{"compound": "ordered Si0.25Ge0.75O2", "space_group": "Cmmm, No. 65", "method": "SevenNet-l3i5 (machine-learned potential)", "V/N [Å³/atom]": 9}